Simulation summary

orthorhombic Ra2PdO3 (space group Immm), (001) facet, 20.2 Å film
functional: HSE06
surface formation energy: 0.4 J m⁻²

tetragonal Zn5SSe2Te2 (space group I-4m2), (100) facet, 6.1 Å film
functional: r2SCAN
surface formation energy: 0.4 J m⁻²

Hf3Zr3GaBi2 (space group P-62m), (10-10) surface, 13.2 Å film
functional: HSE06
remark: doubtful: it includes the strain energy of another functional's geometry
surface formation energy: 1.6 J m⁻²

Cs2AgVS4 (space group Fddd), (010) surface, 10.5 Å film
functional: HSE06
surface formation energy: 0.2 J m⁻²

PbSnSSe (space group R3m), (11-20) surface, 10.5 Å film
functional: LDA
remark: doubtful: it includes the strain energy of another functional's geometry
surface formation energy: 0.6 J m⁻²

monoclinic Sr2Ag2Ga (space group C2/c), (010) facet, 12.1 Å film
functional: r²SCAN+rVV10
surface formation energy: 0.8 J m⁻²

Mo6Ag (space group Fmmm), (010) surface, 6.6 Å film
functional: PET-OMat-S (machine-learned potential)
surface formation energy: 2.4 J m⁻²

tetragonal Ba2HfSe4 (space group I4/mmm), (100) facet, 12.8 Å film
functional: BEEF-vdW
remark: doubtful: it includes the strain energy of another functional's geometry
surface formation energy: 0.4 J m⁻²

TaNbCrRu (space group P4mm), (110) surface, 10.9 Å film
functional: HSE06
remark: doubtful: it includes the strain energy of another functional's geometry
surface formation energy: 3.2 J m⁻²

orthorhombic Ta5Rh (space group Cmmm), (010) facet, 20.3 Å film
functional: HSE06
remark: doubtful: it includes the strain energy of another functional's geometry
surface formation energy: 3.1 J m⁻²

tetragonal NbPt3Al2 (space group P4/mmm), (101) facet, 5.5 Å film
functional: r2SCAN
surface formation energy: 1.6 J m⁻²

trigonal SrRuNiO6 (space group P312), (11-20) facet, 7.5 Å film
functional: SevenNet-l3i5 (machine-learned potential)
surface formation energy: 0.7 J m⁻²